Simulation summary

r²SCAN run on monoclinic Ba3 H1 N2 O2 P1 (space group C2/c) finished: computed band gap = 2.96 eV
HSE run on cubic Al8 Ca1 Cu6 O24 Pb1 (space group Pm-3) finished: computed band gap = 1.72 eV
HSE run on orthorhombic O4 Tl2 W1 (space group C222₁) finished: computed band gap = 4.05 eV
HSE run on Dy2CF2 (space group P-3m1) (remark: 4f levels left out) finished: computed band gap = 1.87 eV